First-principles data

With r²SCAN+rVV10, we obtain for ZrZnBi2 (C2/m) a cell volume per atom of 23.9 Å3/atom.

With r²SCAN+rVV10, we obtain for Cu5Se3 (P42/mnm) a computed band gap of 0.00 eV.

With r²SCAN, we obtain for orthorhombic gold indium tin silicide (Au2InSn2Si3) (#51) a computed band gap of 0.00 eV.

With r²SCAN, we obtain for CaMnTiN3 (P4/nmm) a ρ_calc of 3.92 g/cm^3, an energy relative to competing phases of 130 meV atom⁻¹ and a crystal binding energy relative to isolated atoms of 5.22 eV per atom.

With r²SCAN, we obtain for monoclinic manganese iron silicide (MnFeSi5) (#11) a ρ_calc of 4.39 g/cm^3, an energy relative to competing phases of 88 meV atom⁻¹, a crystal binding energy relative to isolated atoms of 4.60 eV per atom and a Fermi-level density of states of 0.25 per eV per atom.

With r²SCAN+rVV10, we obtain for monoclinic nickel scandium selenide (NiSc2Se5) (#8) (remark: the magnetic order is undecided) a largest atomic magnetic moment of 0.62 Bohr magnetons, a magnetization of 0.02 T, a magnitude of the spin polarisation of the Fermi-level density of states of 47 % and an energy advantage of parallel spin alignment over the best alternative arrangement of 0.0 meV per magnetic atom.

With r²SCAN+U, we obtain for rhombohedral Fe4GeO8 (#160) a cell volume per atom of 19.2 Å3/atom.

Calculations on tetragonal AlPO4 (#82) with DD-RSH-CAM yield a computed DD-RSH-CAM direct–fundamental gap difference E_g,dir − E_g of 0.00 eV.